Simulation summary

rVV10 run on VNb3Se8 (Imm2) finished: density = 5.871 g cm⁻³, average nearest-neighbor distance = 2.606 angstrom, cell length a = 3.485 angstrom, lattice constant b = 25.87 angstrom, c-axis lattice parameter = 6.032 angstrom, average bond length from Nb to its 6 closest atoms = 2.633 angstrom
LDA run on RuCaO3 (P6322) finished: formation energy per atom = -2.17 eV atom⁻¹
RS-DDH run on RbHS (R3m) finished: theoretical widest DOS gap near the Fermi level E_F = 5.848 eV, theoretical energy gap between occupied and unoccupied states = 5.848 eV
HSE06 run on Rh7Ir2 (P-31m), (11-20) surface, slab thickness = 7.0 Å (remark: doubtful) finished: electronic DOS in a window of about ±0.2 eV centered on the Fermi energy = 0.900 states/eV per atom
r2SCAN+D4 run on ordered InSe0.5S0.5 (Pmn21), (110) surface, slab thickness = 11.4 Å finished: E_vac − E_CBM = 4.74 eV
r2SCAN+SOC run on In5NP2Sb2 (R3m), (11-20) surface, slab thickness = 8.4 Å (remark: doubtful: it includes the strain energy of another functional's geometry) finished: surface energy = 0.29 J/m²
HSE06 run on CoMgLi2F6 (R3) finished: cell length a = 5.074 angstrom, c-axis lattice parameter = 13.81 angstrom, density = 3.414 g cm⁻³, average nearest-neighbor distance = 1.934 angstrom, average bond length from Li to its 3 closest atoms = 1.918 angstrom
optB88-vdW run on AuIr2LuY2Mg3 (Amm2) (remark: doubtful: it includes the strain energy of another functional's geometry) finished: mixing energy relative to Mg3Y3Ir2Au and Mg3Lu3Ir2Au in the P-62m structure = 0.135 meV/atom
r2SCAN+D3(BJ)-ATM run on Ba2SrWO6 (C2/m), (010) surface, 12.0 Å film finished: ionization energy = 5.05 eV
r2SCAN run on InAl2As2Sb (Pm), Ti substituting for In (next to 3 As and 1 Sb), 1 in 4 finished: ΔE_sub = 0.03 eV
LDA run on In6Y2La (P6/mmm), (10-10) surface, slab thickness = 7.4 Å (remark: doubtful: it includes the strain energy of another functional's geometry) finished: surface energy = 0.97 J/m²
PBEsol run on Pt9TiHf2 (P4/mmm), neutral Ti on the Hf site, pure-element reservoirs, 24-atom supercell finished: formation energy E_f = 0.92 eV
PBEsol run on Fe2AsPSe2 (P21) finished: conduction-band effective mass = 2.33 m0
HSE06 run on PbCdRbCs (Ama2) finished: mixing energy relative to Cs2CdPb and Rb2CdPb in the Cmcm structure = 2.741 meV/atom
HSEsol run on MnSrSb2 (P4/nmm), (101) surface, slab thickness = 8.1 Å (remark: not the ground state) finished: theoretical band gap E_g = 0.00 eV
OFR2 run on Ta5Pd (P4/mmm) finished: theoretical band gap E_g = 0.00 eV
LDA run on VWTa2S8 (P-6m2), Bi substituting for S (site 4 of 4), 1-in-24 replacement (remark: doubtful) finished: cell spin magnetic moment = 1.702 μB
SevenNet-l3i5 (machine-learned potential) run on La3SeO3 (R-3) finished: elastic tensor component C44 = 36.65 GPa, ν_H = 0.299
PET-OMat-S (machine-learned potential) run on Sc6GeAs2Te3 (P-1), neutral vacant Te site (site 1 of 2), pure-element reservoirs, 36-atom supercell finished: formation energy E_f = 3.38 eV
HSE06 run on InZnGeAs3 (Cm) finished: electronic DOS in a window of about ±0.4 eV centered on the Fermi energy = 0.018 states/eV per atom
HSE06 run on Lu2Ti2O7 (C2/m), neutral Ti vacancy, 33-atom cell, from the pure elements finished: formation energy E_f = 16.83 eV
PBEsol run on Ra2TeF2 (I4/mmm), (100) surface, slab thickness = 8.9 Å finished: ionization energy = 2.31 eV
r2SCAN run on Ni2Co2Fe (R-3m), (10-11) surface, slab thickness = 8.5 Å finished: theoretical band gap E_g = 0.00 eV
PBEsol run on In3BiTe (P21/m) (remark: without LO-TO splitting) finished: highest Γ-point phonon frequency = 128 cm-1